Calculated properties

- CaVF₅ (C2/c), O on the F site (O_F) (site 3 of 3), 1 in 20: PBEsol+U M_tot per cell 7 Bohr magnetons, largest single-site spin moment (m_max) 1.857 Bohr magnetons
- SiTe₂, neutral Te vacancy (VTe) (site 2 of 2) in a sheet, 24-atom cell: DFT (r2SCAN) valence band maximum below the vacuum level 5.37 eV
- NiFe(110) (I4₁/amd), 9.9 Å film: DFT (r2SCAN) average nearest-neighbor distance 2.408 Å, film thickness measured between the outermost atomic centers 8.541 Å, shortest interatomic distance 2.326 Å
- MgPbSe2 (R3m): DFT (LDA) (remark: doubtful) electron effective mass 0.33 m0
- SrAuIn(100) (Pnma), 3.8 Å film: HSE12s work function 3.34 eV
- Fr₂KAlCl₆(110) (Fm3̄m), 7.5 Å film: DFT (r2SCAN) electron affinity 1.68 eV
- BaCu₂GeS₄ (P3₁21), neutral H at an interstitial site (Hᵢ), 24-atom cell: DFT (LDA) (remark: doubtful: the moment doesn't fit the electron count, so bands are partly filled on this k-mesh) M_tot per cell 0.530 Bohr magnetons, largest single-site spin moment (m_max) 0.097 Bohr magnetons
- InAlTe₃(010) (P2₁/c), 12.2 Å film: HSE12+SOC electron affinity 4.36 eV